Simulation summary

Task: estimate the HSE06 result for neutral silver on the yttrium site in cubic Ag$_{5}$Y [F$\bar{4}$3m] (24-atom cell, Ag-rich) (remark: doubtful: it includes the strain energy of another functional's geometry).
Answer: ΔE$_{f}$ 0.96 eV

Q: What does LDA give for a neutral barium interstitial in tetragonal Ga$_{4}$Pd$_{3}$Ba [P4/mmm] (32-atom cell, from the pure elements) (remark: doubtful: it includes the strain energy of another functional's geometry)?
A: The ΔE$_{f}$ is 1.96 eV.

Q: What does HSE06 give for a neutral Cd-on-Hg antisite (site 1 of 2) in CdHgZnSe3 [P1] (24-atom cell, from the pure elements) (remark: doubtful: it includes the strain energy of another functional's geometry)?
A: The ΔE$_{f}$ is -0.92 eV.

Q: What does HSE06 give for a neutral Pd vacancy in Ba3Pd4Au4 [I-42m] (33-atom cell, from the pure elements) (remark: doubtful: it includes the strain energy of another functional's geometry)?
A: The ΔE$_{f}$ is 0.79 eV.

Task: estimate the r²SCAN+D4 result for the neutral aluminum vacancy (site 3 of 4) in monoclinic Al$_{4}$GaIn$_{3}$N$_{8}$ [Cm] (32-atom cell, from the pure elements).
Answer: ΔE$_{f}$ 9.13 eV

Task: estimate the HSE06 result for a neutral germanium interstitial in tetragonal La$_{8}$Ge$_{5}$Sn [I$\bar{4}$] (28-atom cell, from the pure elements) (remark: doubtful: it includes the strain energy of another functional's geometry).
Answer: ΔE$_{f}$ 0.86 eV

Q: What does mBEEF give for the neutral oxygen vacancy in rhombohedral MgB$_{2}$GeO$_{6}$ [R$\bar{3}$] (40-atom cell, from the pure elements) (remark: doubtful: it includes the strain energy of another functional's geometry)?
A: The ΔE$_{f}$ is 5.95 eV.

Q: What does r2SCAN give for neutral oxygen at an interstitial site in cubic Cr$_{3}$W [Fm$\bar{3}$m] (32-atom cell, W-rich) (remark: doubtful: a missing or small moment may come from starting with too little spin, or none)?
A: The ΔE$_{f}$ is -0.72 eV.

Q: What does r²SCAN+SOC give for the neutral copper vacancy (8-fold site) in tetragonal Cu$_{6}$LaSi$_{2}$ [P4/mmm] (36-atom cell, from the pure elements) (remark: doubtful: it includes the strain energy of another functional's geometry)?
A: The ΔE$_{f}$ is 0.76 eV.

Q: What does HSE06 give for a neutral potassium interstitial in trigonal RuKTeO$_{6}$ [P312] (27-atom cell, from the pure elements) (remark: not the ground state; doubtful: it includes the strain energy of another functional's geometry)?
A: The ΔE$_{f}$ is -2.66 eV.

Task: estimate the HSE06 result for a neutral Ga-on-Rh antisite (6-fold site) in Rh5GaS8 [F222] (28-atom cell, from the pure elements) (remark: doubtful: it includes the strain energy of another functional's geometry).
Answer: ΔE$_{f}$ -0.47 eV

Task: estimate the r²SCAN+D4 result for a neutral copper interstitial in tetragonal Cu$_{2}$BeCl$_{4}$ [I$\bar{4}$2m] (35-atom cell, from the pure elements) (remark: doubtful: it includes the strain energy of another functional's geometry).
Answer: ΔE$_{f}$ 2.79 eV

Q: What does OFR2 give for neutral tungsten on the iridium site (next to 12 Ir) in cubic Ir$_{7}$W [Fm$\bar{3}$m] (32-atom cell, W-rich) (remark: doubtful)?
A: The ΔE$_{f}$ is -1.20 eV.

Task: estimate the PBEsol result for the neutral tellurium vacancy (site 6 of 7) in trigonal Mo$_{2}$W$_{2}$STe$_{7}$ [P3m1] (36-atom cell, from the pure elements) (remark: doubtful: it includes the strain energy of another functional's geometry).
Answer: ΔE$_{f}$ 2.00 eV

Task: estimate the AM05 result for the neutral cadmium vacancy (site 1 of 2) in monoclinic CdNaSbS$_{3}$ [C2/c] (24-atom cell, from the pure elements) (remark: doubtful: it includes the strain energy of another functional's geometry).
Answer: ΔE$_{f}$ 3.16 eV

Q: What does r²SCAN+SOC give for the neutral indium vacancy in tetragonal InAgZr$_{2}$ [I4/mmm] (32-atom cell, from the pure elements)?
A: The ΔE$_{f}$ is 2.88 eV.

Task: estimate the PBEsol result for the neutral cobalt vacancy in rhombohedral InPtCoHf [R3m] (32-atom cell, from the pure elements).
Answer: ΔE$_{f}$ -0.31 eV

Task: estimate the PET-OMat-S (machine-learned potential) result for neutral zinc on the cadmium site (site 1 of 2) in monoclinic Zn$_{3}$Cd$_{2}$MgO$_{6}$ [Pm] (24-atom cell, from the pure elements).
Answer: ΔE$_{f}$ -0.98 eV

Q: What does HSE06 give for a neutral Ba vacancy in Ba2LaRuO6 [R-3] (30-atom cell, from the pure elements) (remark: not the ground state; doubtful: it includes the strain energy of another functional's geometry)?
A: The ΔE$_{f}$ is 8.70 eV.

Task: estimate the PBEsol result for the neutral germanium vacancy (site 3 of 5) in orthorhombic Sn$_{2}$Ge$_{5}$Si [Pmm2] (32-atom cell, from the pure elements) (remark: doubtful).
Answer: ΔE$_{f}$ 1.96 eV

Q: What does HSE06 give for neutral arsenic on the tellurium site (6-fold site) in a sheet of As$_{2}$Te$_{3}$ (diarsenic tritelluride) (35-atom cell, As-rich) (remark: doubtful: it includes the strain energy of another functional's geometry)?
A: The ΔE$_{f}$ is 0.75 eV.

Q: What does optB88-vdW give for the neutral oxygen vacancy (next to 2 Ta) in trigonal Ta$_{2}$FeBa$_{3}$O$_{9}$ [P$\bar{3}$m1] (30-atom cell, from the pure elements) (remark: doubtful: it includes the strain energy of another functional's geometry)?
A: The ΔE$_{f}$ is 6.70 eV.

Q: What does rVV10 give for neutral oxygen at an interstitial site in monoclinic GeC (germanium carbide) [P2/m] (32-atom cell, Ge-rich)?
A: The ΔE$_{f}$ is -2.27 eV.

Q: What does r²SCAN+SOC give for the neutral boron vacancy in tetragonal Rh$_{2}$BaB$_{2}$ [I4/mmm] (25-atom cell, from the pure elements) (remark: doubtful: it includes the strain energy of another functional's geometry)?
A: The ΔE$_{f}$ is 1.72 eV.

Q: What does SOGGA give for the neutral arsenic vacancy (site 2 of 4) in rhombohedral AlGa$_{4}$As$_{4}$Sb [R3m] (30-atom cell, from the pure elements) (remark: doubtful: it includes the strain energy of another functional's geometry)?
A: The ΔE$_{f}$ is 3.79 eV.

Task: estimate the PBEsol result for the neutral nitrogen vacancy (site 2 of 2) in monoclinic ZrHf$_{2}$Sc$_{3}$N$_{6}$ [C2/m] (36-atom cell, from the pure elements).
Answer: ΔE$_{f}$ 3.85 eV

Task: estimate the PBEsol result for the neutral silicon vacancy in monoclinic Ba$_{2}$SiS$_{4}$ (barium orthothiosilicate) [P2$_{1}$/m] (28-atom cell, from the pure elements).
Answer: ΔE$_{f}$ 4.50 eV

Q: What does PBEsol give for the neutral cobalt vacancy in tetragonal NiCoMo$_{2}$ [I4/mmm] (32-atom cell, from the pure elements)?
A: The ΔE$_{f}$ is 2.04 eV.

Q: What does HSE06 give for neutral cadmium on the nickel site in rhombohedral CdNiF$_{6}$ [R$\bar{3}$] (32-atom cell, from the pure elements) (remark: doubtful: it includes the strain energy of another functional's geometry)?
A: The ΔE$_{f}$ is 3.98 eV.

Task: estimate the LDA result for the neutral sulfur vacancy (next to 6 Pb) in rhombohedral Pb$_{3}$MgS$_{4}$ [R$\bar{3}$m] (32-atom cell, from the pure elements).
Answer: ΔE$_{f}$ 2.25 eV

Q: What does PBEsol give for the neutral yttrium vacancy in trigonal Zn$_{3}$PtRhIrY$_{3}$ [P3] (27-atom cell, from the pure elements)?
A: The ΔE$_{f}$ is 3.90 eV.

Q: What does vdW-DF give for the neutral germanium vacancy in wurtzstannite MnCu$_{2}$GeS$_{4}$ (32-atom cell, from the pure elements) (remark: doubtful: it includes the strain energy of another functional's geometry)?
A: The ΔE$_{f}$ is 1.76 eV.